Crystal; Space group; System; Method; Remark; Result
AuLi; P213; -; PBEsol; -; electronic DOS in a window of about ±0.2 eV centered on the Fermi energy 0.237 states/eV per atom
Cs3Ag2Cl2Br3; I4/mmm; +1% uniaxial strain along [110]; CHGNet 0.3.0 (machine-learned potential); -; volume 39 Å³/atom
RuCu8; I4/mmm; -; MACE-MPA-0 (machine-learned potential); without LO-TO splitting; maximum zone-center phonon frequency (no LO-TO splitting) 211 cm-1
MoP; P-6m2; -; BLYP; -; "basal-plane resistivity scaling figure of merit (ρ_0λ) 13.59 10⁻¹⁶ Ω m²; c-axis resistivity–mean free path product 9.356 10⁻¹⁶ Ω m²"
TaCoIr2; I-4m2; -; rMS-RPBEl; -; "electronic DOS in a window of about ±0.2 eV centered on the Fermi energy 0.825 states/eV per atom; average Fermi velocity 2.704 10⁵ m/s"
Y2C3N6; C2/m; +1.2% biaxial strain in the (001) plane; r2SCAN; -; "maximum first-shell N–neighbour separation r_max 1.240 angstrom; strain perpendicular to the (001) plane -0.412 %"
BaCaCu; I4mm; -; rMS-RPBEl; -; "electronic DOS in a window of about ±0.2 eV centered on the Fermi energy 0.992 states/eV per atom; average Fermi velocity 3.539 10⁵ m/s"
Na4Cl3Br; Pm-3m; -; r2SCAN+D3(BJ)-ATM; -; "mean high-frequency relative permittivity 2.506; zero-frequency electronic refractive index (directional average) 1.583; birefringence Δn (n_e − n_o) 0.000"